{"compound": "gas-phase dissociation Nb(NtBu)(NEt2) → Nb(NtBu) + NEt2", "method": "ωB97M-V//ωB97X-D3(BJ)", "remark": "not checked against measurements; a ground state's spin is unsure", "bond dissociation energy (BDE) at 0 K [eV]": 3.31}
{"compound": "gas-phase dissociation ZrEtCl → ZrEt + Cl", "method": "r2SCAN-D4//ωB97X-D3(BJ)", "remark": "not checked against measurements; a ground state's spin is unsure", "bond dissociation energy (BDE) at 0 K [eV]": 5.48}
{"compound": "Ni(O)H → NiH + O (gas phase)", "method": "PBE0-D3(BJ)//ωB97X-D3(BJ)", "remark": "not checked against measurements; a ground state's spin is unsure", "bond dissociation energy (BDE) at 0 K [eV]": 3.00}
{"compound": "the gas-phase dissociation WF4(NH2) → WF3(NH2) + F", "method": "ωB97M-V//ωB97X-D3(BJ)", "remark": "not checked against measurements", "bond dissociation energy (BDE) at 0 K [eV]": 5.25}
{"compound": "vapor-phase Ru(C2H4)(CO) splitting into neutral Ru(C2H4) and CO fragments", "method": "B2GP-PLYP-D3(BJ)//ωB97X-D3(BJ)", "remark": "not checked against measurements; a ground state's spin is unsure", "bond dissociation energy (BDE) at 0 K [eV]": 2.33}
{"compound": "the gas-phase dissociation MgH(NMe2) → MgH + NMe2", "method": "r2SCAN-D4//ωB97X-D3(BJ)", "remark": "not checked against measurements", "bond dissociation energy (BDE) at 0 K [eV]": 2.62}
{"compound": "In(CF3) → In + CF3 (gas phase)", "method": "PBE0-D3(BJ)//ωB97X-D3(BJ)", "remark": "not checked against measurements", "bond dissociation energy (BDE) at 0 K [eV]": 2.30}
{"compound": "gas-phase dissociation Ir(acac)(CO)2 → Ir(CO)2 + acac", "system": "acac: acetylacetonato", "method": "PBE0-D3(BJ)//ωB97X-D3(BJ)", "remark": "not checked against measurements", "bond dissociation energy (BDE) at 0 K [eV]": 4.52}
{"compound": "gas-phase dissociation BMeBr2 → BBr2 + CH3", "method": "ωB97M-V//ωB97X-D3(BJ)", "remark": "not checked against measurements", "bond dissociation energy (BDE) at 0 K [eV]": 4.57}
{"compound": "dissociation of gaseous MoF into Mo and F atoms", "method": "r2SCAN-D4//ωB97X-D3(BJ)", "remark": "not checked against measurements", "bond dissociation energy (BDE) at 0 K [eV]": 4.82}
{"compound": "the gas-phase dissociation CHFBrI → CHFI + Br", "method": "ωB97M-V//ωB97X-D3(BJ)", "remark": "not checked against measurements", "bond dissociation energy (BDE) at 0 K [eV]": 2.70}
{"compound": "gas-phase dissociation SH(OEt) → S(OEt) + H", "method": "r2SCAN-D4//ωB97X-D3(BJ)", "remark": "not checked against measurements", "bond dissociation energy (BDE) at 0 K [eV]": 3.14}
{"compound": "gas-phase dissociation InMeCl2 → InCl2 + CH3", "method": "PBE0-D3(BJ)//ωB97X-D3(BJ)", "remark": "not checked against measurements", "bond dissociation energy (BDE) at 0 K [eV]": 2.57}
{"compound": "SiOCl(OH) → SiO(OH) + Cl (gas phase)", "method": "CCSD(T)//ωB97X-D3(BJ)", "remark": "not checked against measurements", "bond dissociation energy (BDE) at 0 K [eV]": 4.49}
{"compound": "gas-phase dissociation Ru(C6H6)(chd) → Ru(chd) + C6H6", "system": "chd: 1,3-cyclohexadiene", "method": "ωB97M-V//ωB97X-D3(BJ)", "remark": "not checked against measurements", "bond dissociation energy (BDE) at 0 K [eV]": 3.03}
{"compound": "the gas-phase dissociation CrO2(OH) → CrO2 + OH", "method": "CCSD(T)//ωB97X-D3(BJ)", "remark": "not checked against measurements; some of this molecule's thresholds have a large triples correction; spin-contaminated", "bond dissociation energy (BDE) at 0 K [eV]": 4.22}
{"compound": "the gas-phase dissociation TiHF3 → TiHF2 + F", "method": "CCSD(T)//ωB97X-D3(BJ)", "remark": "not checked against measurements", "bond dissociation energy (BDE) at 0 K [eV]": 6.03}
{"compound": "gas-phase dissociation Ni(CO)3(CNMe) → Ni(CO)3 + CNMe", "system": "CNMe: methyl isocyanide", "method": "ωB97M-V//ωB97X-D3(BJ)", "remark": "not checked against measurements", "bond dissociation energy (BDE) at 0 K [eV]": 1.10}
{"compound": "vapor-phase Ru(CO)3(N2) splitting into neutral Ru(CO)3 and N2 fragments", "method": "B2GP-PLYP-D3(BJ)//ωB97X-D3(BJ)", "remark": "not checked against measurements", "bond dissociation energy (BDE) at 0 K [eV]": 0.97}
{"compound": "gas-phase dissociation WO2(NEtMe)2 → WO2(NEtMe) + NEtMe", "method": "ωB97M-V//ωB97X-D3(BJ)", "remark": "not checked against measurements", "bond dissociation energy (BDE) at 0 K [eV]": 3.79}
{"compound": "Ti(NH3) → Ti + NH3 (gas phase)", "method": "B2GP-PLYP-D3(BJ)//ωB97X-D3(BJ)", "remark": "not checked against measurements; a ground state's spin is unsure", "bond dissociation energy (BDE) at 0 K [eV]": 0.61}
{"compound": "gas-phase dissociation TaCl5(PMe3) → TaCl5 + PMe3", "method": "B2GP-PLYP-D3(BJ)//ωB97X-D3(BJ)", "remark": "not checked against measurements", "bond dissociation energy (BDE) at 0 K [eV]": 1.60}
{"compound": "gas-phase dissociation HfCp2(OMe) → HfCp2 + OCH3", "method": "PBE0-D3(BJ)//ωB97X-D3(BJ)", "remark": "not checked against measurements; a ground state's spin is unsure", "bond dissociation energy (BDE) at 0 K [eV]": 4.82}
{"compound": "the gas-phase dissociation CF3CHFCHF2 → CF3CHFCHF + F", "system": "parent molecule: 1,1,1,2,3,3-hexafluoropropane", "method": "ωB97M-V//ωB97X-D3(BJ)", "remark": "not checked against measurements", "bond dissociation energy (BDE) at 0 K [eV]": 4.99}
{"compound": "the gas-phase dissociation Rh(NH2)(chd) → Rh(NH2) + chd", "system": "chd: 1,3-cyclohexadiene", "method": "r2SCAN-D4//ωB97X-D3(BJ)", "remark": "not checked against measurements", "bond dissociation energy (BDE) at 0 K [eV]": 3.27}
{"compound": "the gas-phase dissociation Ru(allyl)Br → RuBr + allyl", "method": "ωB97M-V//ωB97X-D3(BJ)", "remark": "not checked against measurements; unsure, as CCSD(T) disagrees", "bond dissociation energy (BDE) at 0 K [eV]": 2.88}
{"compound": "vapor-phase GaCl2(OSiH3) splitting into neutral GaCl2 and SiH3O fragments", "method": "CCSD(T)//ωB97X-D3(BJ)", "remark": "not checked against measurements", "bond dissociation energy (BDE) at 0 K [eV]": 4.58}
{"compound": "the gas-phase dissociation GaH3 → GaH2 + H", "method": "CCSD(T)//ωB97X-D3(BJ)", "remark": "not checked against measurements", "bond dissociation energy (BDE) at 0 K [eV]": 3.44}
{"compound": "gas-phase dissociation ZnEt(OiPr) → Zn(OiPr) + C2H5", "method": "PBE0-D3(BJ)//ωB97X-D3(BJ)", "remark": "not checked against measurements", "bond dissociation energy (BDE) at 0 K [eV]": 2.82}
{"compound": "gas-phase dissociation AlMeBr2 → AlBr2 + CH3", "method": "PBE0-D3(BJ)//ωB97X-D3(BJ)", "remark": "not checked against measurements", "bond dissociation energy (BDE) at 0 K [eV]": 3.36}
{"compound": "vapor-phase ScCl3(OH2) splitting into neutral ScCl3 and H2O fragments", "method": "ωB97M-V//ωB97X-D3(BJ)", "remark": "not checked against measurements", "bond dissociation energy (BDE) at 0 K [eV]": 1.23}
{"compound": "gas-phase dissociation BF3(NHMe2) → BF2(NHMe2) + F", "method": "ωB97M-V//ωB97X-D3(BJ)", "remark": "not checked against measurements", "bond dissociation energy (BDE) at 0 K [eV]": 7.45}